Simulation summary

DFT-PBEsol predicts that α-cristobalite SiO<sub>2</sub> (001) (t<sub>film</sub> = 7.1 Å) has a conduction band minimum below the vacuum level of 3.81 eV. In experiments on SiO2 (amorphous), the electron affinity is 0.9 eV (298 K).
DFT (LDA) gives trigonal SnGe<sub>2</sub>SeTe<sub>2</sub> (11-20) in P3m1 (t<sub>film</sub> = 6.2 Å) a conduction band minimum below the vacuum level of 4.48 eV.
hybrid DFT (HSE06) predicts that trigonal ordered PbS<sub>0.5</sub>Se<sub>0.5</sub> (11-20) in P3m1 (t<sub>film</sub> = 4.2 Å) has a conduction band minimum below the vacuum level of 3.24 eV.
PBE+D4 predicts that trigonal Ga<sub>2</sub>AlAs<sub>3</sub> (11-20) in P3m1 (t<sub>film</sub> = 8.1 Å) has a conduction band minimum below the vacuum level of 3.83 eV.
DFT-PBE gives cubic RbAu (110) in Pm-3m (t<sub>film</sub> = 14.8 Å) a conduction band minimum below the vacuum level of 2.84 eV.
DFT-PBE gives orthorhombic ordered Si<sub>0.5</sub>Sn<sub>0.5</sub> (010) in Imm2 (film thickness: 11.1 Å, termination: H) a conduction band minimum below the vacuum level of 3.90 eV.
PBE+D4 predicts that orthorhombic GaB<sub>2</sub>As<sub>3</sub> (110) in Cmc2<sub>1</sub> (t<sub>film</sub> = 16.1 Å) has a conduction band minimum below the vacuum level of 3.77 eV.
AM05 gives trigonal In<sub>2</sub>GaSb<sub>3</sub> (11-20) in P3m1 (t<sub>film</sub> = 6.8 Å) a conduction band minimum below the vacuum level of 4.30 eV.
DFT-PBE predicts that rhombohedral SrLi<sub>4</sub>CTe (11-20) in R3m (t<sub>film</sub> = 10.6 Å) (remark: doubtful: the cells may differ in a second way, such as a distortion that only some of them made, so their differences needn't come from the stated change) has a conduction band minimum below the vacuum level of 2.55 eV.
DFT (r2SCAN) predicts that orthorhombic InGa<sub>2</sub>As<sub>3</sub> (010) in Imm2 (t<sub>film</sub> = 12.5 Å) has a conduction band minimum below the vacuum level of 4.17 eV.
DFT (r2SCAN) predicts that rhombohedral ordered Si<sub>0.5</sub>Ge<sub>0.5</sub> (0001) in R-3m (film thickness: 19.4 Å, termination: H) has a conduction band minimum below the vacuum level of 3.69 eV.
HSE06@PBE predicts that rhombohedral LiNbS<sub>3</sub> (11-20) in R-3 (t<sub>film</sub> = 12.3 Å) has a conduction band minimum below the vacuum level of 4.76 eV.